ligand substitution in aqueous medium ([Zr(OH)4(H2O)2] + C6H6O3 ⇄ [Zr(C6H5O3)(OH)3(H2O)] + 2 H2O), ligand, in any protonation state: maltolate by LC-ωPBE-D3(BJ)/SMD//B3LYP-D4 with no outer waters (remark: not checked against measurements, and ωB97M-V/SMD's mean absolute error on binding constants is 9.3 log units) -> log Keq at 25 °C 8.9
single Sn adatom at a close-packed step of Cu(100) by RPBE (remark: the same calculation in r2SCAN+rVV10 missed its lab check on barriers) -> activation energy for adatom hopping on the upper terrace 0.424 eV, diffusion barrier for hopping along the lower step edge 0.191 eV, Ea for step descent by hopping (initial state at the upper step edge) 0.770 eV, ES barrier for descent by hopping, E_saddle(step) − E_saddle(terrace) 0.333 eV, step-down diffusion barrier via atomic exchange, relative to the upper-edge site 0.380 eV, Schwoebel barrier for exchange at the step edge (descent saddle less terrace saddle) -0.057 eV
N-vacancy defect near the interface of an amorphous Al2O3 film on amorphous Si3N4, 3.1 Å into the amorphous Si3N4 from interface 2, at a site bonded to 3 Si by HISS (remark: one site in one model; a metastable level in HSE06; the glass itself may hold the carrier; the carrier is trapped on other atoms nearby; the same calculation in HSE06 missed its lab check) -> ε(+3/+2) − E_VBM, a-Si3N4 0.99 eV
borophosphosilicate glass with three B and two P to 14 Si (modelled as Si28B6P4O75), reaction Si-O + H2S → Si-SH + H-O of one molecule with one Si-O bond, at one 1.62 Å bond picked as typical, with the attacked Si bonded to 4 O, and the leaving O to 2 Si at an angle of 136° to the bond by transition-state theory on r2SCAN+rVV10 (remark: not checked against measurements; the glass is a bond-switching model; may be several orders of magnitude too high; no tunnelling or back reaction) -> log10 of the rate constant in s⁻¹ from the pre-reaction complex at 25 °C -15.8, reaction rate per bond at 25 °C in equilibrium with a gas reservoir at 1 bar (log10 of the value in s⁻¹) -33.9
slab model of the orthorhombic Pca21 ZrO2 (001) surface (free-standing, 3 cation layers), polar axis c, with 2 H2O taken up on each face and 1 × (H⁺ taken off on the positive face and H⁺ added on the negative face) per 27 Å² cell by r2SCAN+rVV10 (remark: not checked against measurements; the bare film is only metastable) -> H2O adsorption energy per cell relative to the bare film (negative = favorable) -8.723 eV
GeSe (amorphous), reaction Ge-Ge + NH3 → Ge-NH2 + H-Ge of one molecule with one Ge-Ge bond, mean over 3 typical bonds by r2SCAN on r2SCAN+rVV10 geometries (remark: barely checked against measurements; a learned potential made the glass; probably about 0.2 eV too low, to judge by coupled cluster on molecules; many such bonds gave no path; at some sites the attacked bond doesn't fully break; at some sites it includes a lasting rearrangement of the glass) -> barrier height ΔE‡ relative to the infinitely separated molecule and glass 2.48 eV
bimolecular gas-phase addition step Si2H6 + MoOCl3 → Mo(SiH3O)(SiH3)Cl3 by ωB97X-D3(BJ) -> Hirshfeld partial charge on Mo in the reaction product 0.62 e, net atomic charge on the product's reaction-site Si from Hirshfeld population analysis 0.45 e
copper dialuminide (CuAl2) (space group I4/mcm), random distribution of Ti on the Al sublattice, 6.2 per 100 lattice sites, or 9% of the Al sites by r2SCAN on PBEsol geometries -> approximate percentage of the projected density of states at EF on Cu atoms 37 %, approximate percentage of the projected density of states at EF on Al atoms 24 %, approximate percentage of the projected density of states at EF on Ti atoms 39 %